First-principles data

Compound	Symmetry	Method	Result
Rb$_2$LiVSe$_4$	Fddd	r²SCAN+rVV10	nearest-neighbour V–Se distance 2.28 angstrom; nearest-neighbour Li–Se distance 2.51 angstrom; nearest-neighbour Rb–Se distance 3.50 angstrom
C8H7N3O3S	P-1	r²SCAN+rVV10	nearest-neighbour C–H distance 1.08 angstrom; nearest-neighbour C–O distance 1.22 angstrom; nearest-neighbour C–N distance 1.31 angstrom; first-neighbor distance r(C–C) 1.35 angstrom; first-neighbor distance r(N–N) 1.36 angstrom; nearest-neighbour C–S distance 1.72 angstrom
Rb$_2$NpNbO$_6$	Fm$\bar{3}$m	r2SCAN	nearest-neighbour Nb–O distance 2.01 angstrom; nearest-neighbour Np–O distance 2.16 angstrom; nearest-neighbour Rb–O distance 2.95 angstrom
La$_2$NiAu	Pmc2$_1$	r2SCAN	nearest-neighbour Ni–Au distance 2.87 angstrom; nearest-neighbour La–Ni distance 2.96 angstrom; nearest-neighbour La–Au distance 3.08 angstrom